Calculated properties

According to r²SCAN+rVV10, one Zn atom on a free-standing 1H-MoSe2 sheet with a MoSe3 vacancy complex cut from the top side, three Se neighbours of the missing Mo being absent (TS for passing through the sheet) has a height relative to the layer mid-plane (negative below) of -0.40 angstrom, a Bader charge on the Zn atom of 0.56 e, a Hirshfeld spin population of Zn, N↑ − N↓ of 0.00 μ_B, a total magnetization of 0 μ_B, a minimum Zn–Se distance of 2.32 angstrom and a distortion energy of the sheet of 1.01 eV.

According to r²SCAN+rVV10, one K atom on a free-standing 1H-MoS2 sheet with a MoS3 vacancy complex cut from the top side, three S neighbours of the missing Mo being absent (adsorbed from below) (remark: this method missed its lab check) has a height relative to the layer mid-plane (negative below) of -3.27 angstrom.

According to r²SCAN+rVV10, Cu/1H-WS2 free-standing monolayer with two adjacent top-face S monovacancies (one Cu atom) (adatom arriving from the upper side, at its relaxed position) (remark: this method missed its lab check) has a height relative to the layer mid-plane (negative below) of 1.81 angstrom.

At the r²SCAN+rVV10 level, Ru/1H-WSe2 free-standing monolayer with two adjacent top-face Se monovacancies (one Ru atom) (adatom arriving from the upper side, at its relaxed position) (remark: this method missed its lab check) shows a height relative to the layer mid-plane (negative below) of 1.85 angstrom.